Computed values

[r2SCAN meta-GGA] orthorhombic AlAg₅Pd₂ in Pbam: Pd 4d PDOS per atom integrated over occupied states = 9.5, DOS-weighted average of E − E_F over occupied Pd 4d states = -2.93 eV, Ag 4d PDOS per atom integrated over occupied states = 9.8, DOS-weighted average of E − E_F over occupied Ag 4d states = -4.87 eV, Al 3p PDOS per atom integrated over occupied states = 2.3, DOS-weighted average of E − E_F over occupied Al 3p states = -3.76 eV
[r2SCAN meta-GGA] Mg2Pd3 in P4/mmm: Pd 4d PDOS per atom integrated over occupied states = 9.6, DOS-weighted average of E − E_F over occupied Pd 4d states = -2.89 eV
[r2SCAN meta-GGA] tetragonal Rh₄MnCa₂Ge₃ in P4̄m2: Mn 3d PDOS per atom integrated over occupied states = 5.5, DOS-weighted average of E − E_F over occupied Mn 3d states = -3.03 eV, Rh 4d PDOS per atom integrated over occupied states = 8.5, DOS-weighted average of E − E_F over occupied Rh 4d states = -2.80 eV, Ge 4s PDOS per atom integrated over occupied states = 1.5, DOS-weighted average of E − E_F over occupied Ge 4s states = -9.33 eV
[r2SCAN+U+rVV10] monoclinic In₂Mn₂TlCl₇ in C2/m: Tl 6s PDOS per atom integrated over occupied states = 2.0, occupied Tl 6s band center relative to the valence band maximum = -3.69 eV, Tl 6p PDOS per atom integrated over occupied states = 0.7, Mn 3d PDOS per atom integrated over occupied states = 5.2, occupied Mn 3d band center relative to the valence band maximum = -3.04 eV, In 5s PDOS per atom integrated over occupied states = 1.9
[r2SCAN+U] hexagonal Ce₅Na₃Cl₁₈ in P6̄: Ce 5d PDOS per atom integrated over occupied states = 1.5, Ce 4f PDOS per atom integrated over occupied states = 1.2, occupied Ce 4f band center relative to the valence band maximum = -0.27 eV, Cl 3p PDOS per atom integrated over occupied states = 5.4, occupied Cl 3p band center relative to the valence band maximum = -2.85 eV
[r2SCAN meta-GGA] NaSn4(PO4)3 in R3c: Sn 5s PDOS per atom integrated over occupied states = 1.6, occupied Sn 5s band center relative to the valence band maximum = -3.31 eV, Sn 5p PDOS per atom integrated over occupied states = 1.1, occupied Sn 5p band center relative to the valence band maximum = -2.95 eV, P 3p PDOS per atom integrated over occupied states = 1.0, occupied P 3p band center relative to the valence band maximum = -5.64 eV
[r2SCAN meta-GGA] orthorhombic Al₃Cu₂IrZr₂Hf in Amm2: Cu 3d PDOS per atom integrated over occupied states = 9.6, DOS-weighted average of E − E_F over occupied Cu 3d states = -3.49 eV, Al 3p PDOS per atom integrated over occupied states = 2.5, DOS-weighted average of E − E_F over occupied Al 3p states = -2.98 eV
[r2SCAN meta-GGA] Ce3Sn5 in Cmcm: Ce 5d PDOS per atom integrated over occupied states = 2.2, DOS-weighted average of E − E_F over occupied Ce 5d states = -2.41 eV, Ce 4f PDOS per atom integrated over occupied states = 1.2, DOS-weighted average of E − E_F over occupied Ce 4f states = -0.53 eV, Sn 5s PDOS per atom integrated over occupied states = 1.4, DOS-weighted average of E − E_F over occupied Sn 5s states = -7.49 eV
[r2SCAN meta-GGA] tetragonal BiSn₂InAu₄ in I4/mmm: Bi 6p PDOS per atom integrated over occupied states = 3.2, DOS-weighted average of E − E_F over occupied Bi 6p states = -3.30 eV
[r2SCAN meta-GGA] Sr2Pd6BiSb in C2/m: Pd 4d PDOS per atom integrated over occupied states = 9.5, DOS-weighted average of E − E_F over occupied Pd 4d states = -2.74 eV, Bi 6s PDOS per atom integrated over occupied states = 1.7, DOS-weighted average of E − E_F over occupied Bi 6s states = -11.72 eV, Bi 6p PDOS per atom integrated over occupied states = 3.7, DOS-weighted average of E − E_F over occupied Bi 6p states = -3.18 eV
[r2SCAN+U] monoclinic Fe₅O₇ in Cm: Fe 3d PDOS per atom integrated over occupied states = 5.8, occupied Fe 3d band center relative to the valence band maximum = -6.47 eV, O 2p PDOS per atom integrated over occupied states = 5.2, occupied O 2p band center relative to the valence band maximum = -4.38 eV
[r2SCAN meta-GGA] olivine-type CaYGaO4 in Pnma: Y 4d PDOS per atom integrated over occupied states = 1.1, occupied Y 4d band center relative to the valence band maximum = -1.87 eV, Ga 4s PDOS per atom integrated over occupied states = 0.6, occupied Ga 4s band center relative to the valence band maximum = -6.10 eV, Ga 4p PDOS per atom integrated over occupied states = 0.8, occupied Ga 4p band center relative to the valence band maximum = -2.50 eV
[r2SCAN+rVV10] orthorhombic HgNaK₂Cl₅ in Cmc2₁: K 3p PDOS per atom integrated over occupied states = 6.0, occupied K 3p band center relative to the valence band maximum = -11.30 eV, Hg 5d PDOS per atom integrated over occupied states = 10, occupied Hg 5d band center relative to the valence band maximum = -5.03 eV, Cl 3p PDOS per atom integrated over occupied states = 5.7, occupied Cl 3p band center relative to the valence band maximum = -1.19 eV
[r2SCAN+rVV10] orthorhombic SnZrSe₂S₂ in Pmn2₁: Zr 4d PDOS per atom integrated over occupied states = 2.5, Sn 5s PDOS per atom integrated over occupied states = 1.2, occupied Sn 5s band center relative to the valence band maximum = -7.76 eV, Sn 5p PDOS per atom integrated over occupied states = 2.0, Se 4p PDOS per atom integrated over occupied states = 4.4, occupied Se 4p band center relative to the valence band maximum = -2.12 eV
[r2SCAN+rVV10] monoclinic YCsSiS₄ in P2₁: Cs 5p PDOS per atom integrated over occupied states = 6.0, occupied Cs 5p band center relative to the valence band maximum = -7.31 eV, Y 4d PDOS per atom integrated over occupied states = 1.7, Si 3p PDOS per atom integrated over occupied states = 2.2, S 3p PDOS per atom integrated over occupied states = 4.8, occupied S 3p band center relative to the valence band maximum = -1.76 eV
[r2SCAN meta-GGA] monoclinic LaRbCs₂F₆ in P2₁/c: Cs 5p PDOS per atom integrated over occupied states = 5.9, occupied Cs 5p band center relative to the valence band maximum = -4.69 eV, Rb 4p PDOS per atom integrated over occupied states = 6.0, occupied Rb 4p band center relative to the valence band maximum = -6.66 eV, La 5d PDOS per atom integrated over occupied states = 1.0, occupied La 5d band center relative to the valence band maximum = -1.15 eV